When Pt5Cu6Ag (Cmmm) is calculated with DFT (r2SCAN), the 450 nm reflectance is 56 %, the 550 nm reflectance is 57 %, the 633 nm reflectance is 63 % and the 650 nm reflectance is 64 %.
We ran DFT (r2SCAN) on Sr3Pt7Ag2 (R-3m) and found that its 450 nm reflectance is 53 %, its 550 nm reflectance is 60 %, its 633 nm reflectance is 63 % and its 650 nm reflectance is 64 %.